First-principles data

compound	symmetry	case	method	result
InAl3P3Bi	P3m1	at 3 GPa	DFT (PBEsol)	lowest optical phonon at the zone centre (negative if imaginary) 30.81 cm⁻¹
PbSi9	Imm2	-	DFT (PBEsol)	lowest optical phonon at the zone centre (negative if imaginary) 51.35 cm⁻¹; mean lattice thermal conductivity at 300 K 24.58 W/(m K); mean lattice thermal conductivity at 300 K with a single isotope of each element 25.20 W/(m K)
RbHI2	I4/mcm	-	DFT (PBEsol)	lowest optical phonon at the zone centre (negative if imaginary) 21.43 cm⁻¹; mean electronic relative permittivity 3.496; long-wavelength refractive index (mean over directions) 1.870; birefringence (extraordinary less ordinary index) -0.284
ZrReS2Te2	P3m1	-	rev-vdW-DF2	lowest optical phonon at the zone centre (negative if imaginary) 17.74 cm⁻¹